DFT results

* MgHf4N5, (001) film, about 9 Å thick ({100} on the underlying cubic axes), with Cd for the outermost Mg: HSE06 calculated band gap 0.0 eV